Ge vacancy near the SiO2/Si0.5Ge0.5(001) interface (Si0.5Ge0.5 strained to Si), interface 2, 3.3 Å into the Si0.5Ge0.5, site coordinated by 2 Ge and 2 Si, Fermi level at the valence-band maximum of Si0.5Ge0.5, relative to Ge by HISS (remark: one site in one model; a nearby site is lower; a lower state of another sort isn't counted; includes a wider rearrangement of the stack; its rebonding leaves an atom further out short of a bond; not checked against measurements) → E_f (q = -2) 6.04 eV
C on Si's site with added H near the interface of nitrided SiO2 on the polar faces of 4H-SiC, nitrided SiO2/4H-SiC interface 1 (Si face, (0001)), 0.7 Å into the 4H-SiC by HISS (remark: one site in one model; the passivant doesn't stay bonded at the defect; the same calculation in HSE06 missed its lab check) → ε(+1/0) − E_VBM, 4H-SiC 1.74 eV, ε(0/-1) − E_VBM, 4H-SiC 2.92 eV
β-Si3N4(10-10) with 4.5 NH2 and 4.5 NH per nm², band of the symmetric N-H stretch of hydrogen-bonded NH2 bonded to Si (2 modes per cell) at the reacting site before the step N-H* + SiMe3(NMe2) → N-SiMe3* + HNMe2, 1.3 nm² cell by DFT-PBEsol → mean bond length ⟨r⟩ of the stretching bonds 1.032 Å
N vacancy close to the SiO2/Al0.25Ga0.75N interface for the two polar orientations of Al0.25Ga0.75N, 5.9 Å into the Al0.25Ga0.75N from interface 2, the N face, (000-1), of Al0.25Ga0.75N against SiO2, total charge +1, reaction: the N vacancy + H2 → 2 H on its cations by hybrid DFT (HSE06) (remark: one path at one site in one model; the H2 is bound to the site; not checked against measurements) → back-reaction barrier, Eb,rev 2.17 eV
Zn(C2H5)2(a) + WCl6(a) → Zn(C2H5)2Cl(a) + WCl5(a) on a W(110) surface by harmonic transition-state theory on rev-vdW-DF2 (remark: this method missed its lab check on barriers; only an estimate, as no saddle converged) → lg(kf/s⁻¹) at 200 °C, site-normalised, unit coverages 5.9, lg(kf/s⁻¹) at 300 °C, site-normalised, unit coverages 7.0, lg(kf/s⁻¹) at 400 °C, site-normalised, unit coverages 7.8
cubic Y2O3, Bi substitutional on Y (BiY), charge -3, spin 1/2, on the Y site with 6 O at a mean 2.28 Å, about C1 symmetry, nucleus: O with 3 Y at 2.13 to 2.37 Å and 1 Bi at 2.41 Å, 2.41 Å from the atom with the most spin by hybrid DFT (HSE06) (remark: this charge is never the stable one) → p-orbital spin population in the atom's PAW sphere 0.044 electrons
amorphous multicomponent oxide with In, Ga and Zn cations in a mole ratio of 2:1:3, O atom (bonded to 3 In and 1 Zn; 2.75 Å from the defect) at interstitial H (charge -1; as H on metal; nearest metals In at 1.9 Å, In at 2.0 Å, In at 3.0 Å, Zn at 3.5 Å and Zn at 3.6 Å) by LAK on r2SCAN geometries (remark: such values missed their lab check; a learned potential made the glass; usually not the lowest form at this charge; includes a lasting rearrangement of the glass; the sign means little, as η is near 1) → ¹⁷O quadrupolar coupling constant C_Q -4.24 MHz
H2O/Rh(111) (methylcyclopentadienyl precoverage 1.9 nm⁻²), A = 1.57 nm² by optB88-vdW//rev-vdW-DF2 (remark: the same calculation in rev-vdW-DF2 missed its lab check on clean surfaces) → E_ads (negative if bound) -0.46 eV
fluorinated m-HfO2(-111) at a coverage of 18.3 F atoms nm⁻², I atom (bonded to Hf, and to Hf of the surface) of intact adsorbed HfI4, 0.76 nm⁻² coverage by r2SCAN ΔSCF on r2SCAN+rVV10 geometries (remark: not checked against measurements; the surface is metastable, as it has a lower form; at best metastable, as a reacted form is lower; a bond of the surface opens) → ΔBE(I 3d5/2) vs. I bonded to Hf in HfI4(g) -0.86 eV, I 3d5/2 CLS in the initial-state approximation, relative to I bonded to Hf in isolated HfI4 molecules 0.19 eV, final-state component ΔE_final of the I 3d5/2 shift from I bonded to Hf in HfI4 gas -1.05 eV
HfF4(100), ligand transfer F* + TiCl4 → Cl* + TiFCl3, which hands Cl to a top Hf atom (originally bonded to 6 F; already with 1 Cl in place of as many F), 1.52 nm² cell by r2SCAN+rVV10 (remark: not checked against measurements) → lowest bound-state energy found, referenced to the separated reactants -1.04 eV, reaction energy from the most strongly bound state found to the separated products 1.32 eV
sinoite (Si2N2O), Al-F pair (AlSi–FO), charge 0, atom: F with 1 Si at 1.70 Å and 1 Al at 1.83 Å, part of the defect by PBEsol ΔSCF on r2SCAN geometries (remark: such values missed their lab check, which had only other elements) → F 1s core-level binding energy shift relative to substitutional F on the O site in charge state +1 -0.76 eV
HCOOH* → HCOO* + H* on Ir(111) at an hfac precoverage of 1.9 nm⁻², 1.61 nm² cell, hfac: hexafluoroacetylacetonate by r2SCAN+rVV10//rev-vdW-DF2 (remark: the same calculation in rev-vdW-DF2 missed its lab check on clean surfaces' barriers; the clean surface's cell may differ in width) → difference in gas-referenced transition-state energy between the covered and clean surfaces (covered − clean) 0.04 eV
the reaction CH3OH* → CH3O* + H* on Ru(0001) precovered with 2.9 tmm per nm², 1.02 nm² cell, tmm: trimethylenemethane by optB88-vdW//rev-vdW-DF2 (remark: the same calculation in rev-vdW-DF2 missed its lab check on clean surfaces' barriers) → energy barrier for the surface reaction from the adsorbed initial state 0.97 eV, activation barrier for the back reaction starting from separately adsorbed products 1.37 eV, transition-state energy referenced to the vapour-phase reactant 0.63 eV
α-quartz GeO2 (P3_121, trigonal), Al substitutional on Ge (AlGe), charge +1, spin 1, about C2 symmetry, nucleus: Ge with 4 O at 1.71 to 1.86 Å, 1.86 Å from the atom with the most spin, mean of 2 alike by PBEsol on HSE06 geometries → nuclear quadrupole coupling constant CQ of ⁷³Ge -40.9 MHz, Voronoi spin population of the atom -0.009 electrons
ordered Hf0.5Zr0.5O2 (Pc, monoclinic), Sc substitutional on Hf (ScHf), polar orthorhombic phase, Hf and Zr in alternate (001) planes, charge +1, spin 1, about C1 symmetry, nucleus: O with 2 Hf at 2.02 to 2.23 Å and 1 Zr at 2.17 Å, 2.56 Å from the atom with the most spin by hybrid DFT (HSE06) (remark: a lower, rearranged state exists) → oxygen-17 hyperfine interaction tensor eigenvalue closest to zero 0.09 MHz, principal component of A(¹⁷O) with the second-largest magnitude 0.25 MHz, principal component of A(¹⁷O) with the largest absolute value -23.7 MHz, core correction A1c to the ¹⁷O Fermi-contact hyperfine coupling 6.71 MHz
a-GaZnO (Ga:Zn = 1:1), Ga atom (with a share of the trapped electrons; neighbours O at 1.85, 1.87 and 2.02 Å; nearest metal Ga at 2.55 Å; 1.7 Å from the defect) at an O vacancy (charge 0; the missing O was bonded to 2 Ga and 1 Zn; nearest metals Ga at 1.5 Å, Ga at 1.7 Å, Ga at 3.5 Å, Ga at 3.6 Å and Zn at 3.6 Å) by LAK ΔSCF on r2SCAN geometries (remark: not checked against measurements; a learned potential made the glass; includes a lasting rearrangement of the glass) → Ga 2p chemical shift in binding energy, referenced to the average of all Ga sites in the defect-free film 0.13 eV
BN (F-43m), Si on B's site next to a vacancy of B, charge -2, Cs symmetry, atom: the defect's Si, with 4 N as neighbours by DFT (r2SCAN) → largest principal self-force constant with all other atoms frozen 63.8 eV/Å², middle eigenvalue of the on-site force-constant matrix with all other atoms held fixed 47.5 eV/Å², on-site force constant along the softest direction (all other atoms fixed) 34.7 eV/Å²
MgO (Fm-3m, cubic), Ga-Na pair (GaMg–NaMg), charge -1, spin 1/2, about C2v symmetry, nucleus: Na with 6 O at 2.21 to 2.23 Å, part of the defect, 2.89 Å from the atom with the most spin by PBEsol on HSE06 geometries (remark: this charge is never the stable one) → sodium-23 electric quadrupole coupling constant eQV_zz/h 0.49 MHz, Voronoi spin population of the atom 0.002 electrons
gas-phase proton-transfer reaction TaBr5 + PH3 → Ta(PH2)Br4 + HBr by CCSD(T)//ωB97X-D3(BJ) (remark: the same calculation in ωB97M-V missed its lab check on transition metals' reaction enthalpies) → H(products) − H(reactants) at 298 K 75.5 kJ/mol
homogeneous gas reaction in which MoO2Br2 and GeH4 swap ligands to yield MoH(O)2Br and GeH3Br by ωB97X-D3(BJ) → Mo-H distance (new bond, first product) 1.70 Å, Mayer bond order between the newly bonded Mo and H atoms in the first product 0.93, q_Mo (Hirshfeld, product 1) 0.83 e, length of the newly formed Ge–Br bond in the second product 2.30 Å, Mayer bond order (MBO) of the newly formed Ge–Br bond in the second product 1.01, Ge Hirshfeld charge (product 2) 0.30 e
P on S's site in free-standing monolayer WS2 (2H) under 2% biaxial tension by r2SCAN+rVV10 + SOC (remark: such values missed their lab check) → acceptor ionization energy (0/-1) 0.51 eV, trap depth Ec − Et (0/-1) 0.92 eV, vacuum-referenced (0/-1) charge transition level -5.28 eV
the gas-phase ligand exchange Co(tmeda)Cl2 + Al(CH3)3 → Co(tmeda)(CH3)Cl + Al(CH3)2Cl, tmeda: tetramethylethylenediamine by PW6B95-D3(BJ)//ωB97X-D3(BJ) (remark: not checked against measurements) → H(products) − H(reactants) at 298 K 31.6 kJ/mol
oxygen vacancy near the a-La2O3/a-SiO2 interface, mixed La/Si coordination (2 La, 1 Si), 0.1 Å inside a-SiO2 from interface 2 by DFT (r2SCAN) (remark: one site in one model; shallow levels aren't counted; a nearby site is lower; a lower state of another sort isn't counted; includes a wider rearrangement of the stack) → stable defect charge at EF − EV = 0, with EV that of a-La2O3 2 e, stable charge state at the CBM of amorphous La2O3 0.00 e
clean GaP(110), etch step CH3Cl(g) → CH3 (on 1 P) + Cl (on 1 Ga) (CH3Cl breaking its C-Cl bond), cell area 1.25 nm² by r2SCAN+rVV10 → ZPE(TS) − ZPE(adsorbed state) -0.03 eV, ΔZPE of the transition state relative to the separated reactants 0.01 eV, zero-point energy correction to the pre-reaction adsorption energy 0.04 eV, zero-point energy correction to the reaction energy, from separated reactants to product 0.03 eV
hydroxylated (010) face of beta-Ga2O3 bearing 5.8 terminal and 5.8 bridging OH groups per square nanometer, surface Ga atom (bonded to 5 O, and to O of the adsorbate; 1.7 Å below the adsorbate-free surface's top heavy atom) beside the adsorbed product of the step O-H* + AlMe2(OiPr) → O-AlMe(OiPr)* + CH4, 0.73 nm⁻² coverage by r2SCAN+rVV10 (remark: the product may have lower forms) → shortest Ga–O bond length 1.92 Å, maximum bond distance r_max(Ga–O) 2.06 Å, d(Ga–O_ads) 2.14 Å
Br_Se-doped wurtzite CdSe (P63mc, 1.39% of Se sites, 2.4×10²⁰ cm⁻³), neutral dopants in a periodic supercell, lattice constants fixed at the undoped r2SCAN+rVV10 values, without SOC by TASK on r2SCAN geometries (remark: not checked against measurements) → doping-induced shift of the lowest sublevel of the split valence band edge -0.258 eV, spectral weight of the lowest sublevel of the split valence band edge 7 %, change in energy with doping of the next-to-lowest level arising from valence band edge splitting -0.002 eV, spectral weight of the second-lowest VBM-derived level 91 %
monoclinic ZrO2 (P21/c), F on O's site next to Sc on Zr's site, in its lowest form at each charge by hybrid DFT (HSE06) (remark: not checked against measurements) → trap level Et − Ev (+1/0) 0.32 eV, rate of change with pressure of ET − EV for the (+1/0) level -5 meV/GPa, pressure derivative of the (+1/0) level depth below the conduction-band minimum 1 meV/GPa
alpha-quartz SiO2 (P3_221, trigonal), Al-Zr pair (AlSi–ZrSi), charge 0, spin 1/2, about C1 symmetry, nucleus: Si with 4 O at 1.60 to 1.62 Å, 3.46 Å from the atom with the most spin by hybrid DFT (HSE06) (remark: HSE06, which gave the structure, may spread the hole too far; the isotropic part lacks core polarization) → ²⁹Si principal hyperfine coupling constant (smallest in magnitude) 10.2 MHz, intermediate-magnitude principal value of the ²⁹Si hyperfine tensor 12.3 MHz, ²⁹Si principal hyperfine coupling constant of largest magnitude 12.7 MHz
MoO2Cl2* + Al* → MoO2Cl* + AlCl* on Mo(110) predosed to 14.3 Al per nm², A = 1.12 nm² by rev-vdW-DF2 (remark: this method missed its lab check on clean surfaces' barriers; it may split as it lands; the barrier may be too low, as DFT didn't follow the whole path) → activation energy relative to the separately adsorbed reactants 0.52 eV
a-InGaO (In:Ga = 2:1), O atom (bonded to 2 In and 1 Ga; 3.66 Å from the defect) at an O vacancy (charge +2; the missing O was bonded to 3 In and 1 Ga; nearest metals Ga at 1.8 Å, In at 2.1 Å, In at 2.1 Å, In at 2.6 Å and Ga at 3.8 Å) by HSE06 on r2SCAN geometries (remark: such values missed their lab check; a learned potential made the glass; includes a lasting rearrangement of the glass) → ¹⁷O quadrupolar coupling constant C_Q 5.79 MHz
Mg+W co-substituted rocksalt GaN (cation-site fractions: 25% Mg, 8.33% W), cell and ions relaxed to zero stress, single Ga32Mg12W4N48 SQS cell by DFT-PBEsol (remark: not checked against measurements) → lattice constant a 4.274 Å
a-InZnO (In:Zn = 1:5), 60 Zn atoms, melt-quench model no. 6, without defects by DFT (r2SCAN) (remark: not checked against measurements; a learned potential made the glass) → width (standard deviation) of the distribution of initial-state 1s shifts over zinc atoms 0.30 eV, min. Zn 1s ΔEB (initial state, vs. mean) -0.58 eV, highest Zn 1s binding energy shift from the atoms' average in the initial-state approximation 0.89 eV